[r2SCAN+rVV10] amorphous Nb63Ti37 oxide (remark: a learned potential made the glass): amorphous limit of thermal conductivity (Cahill–Pohl) at 300 K = 0.93 W/(m·K), Cahill–Pohl κ_min(T → ∞) = 1.0 W/(m·K), longitudinal sound velocity = 4.93 km/s, vT = 2.77 km/s
[r2SCAN+rVV10] glassy Al₁₆Si₁₃.₇Hf₈.₄O₄₈.₈N₁₃ (remark: a learned potential made the glass): harmonic phonon specific heat at 100 K = 0.164 kJ/(kg K), harmonic phonon specific heat at 150 K = 0.268 kJ/(kg K), harmonic phonon specific heat at 200 K = 0.357 kJ/(kg K), harmonic phonon specific heat at 250 K = 0.430 kJ/(kg K), harmonic phonon specific heat at 300 K = 0.490 kJ/(kg K), harmonic phonon specific heat at 400 K = 0.574 kJ/(kg K)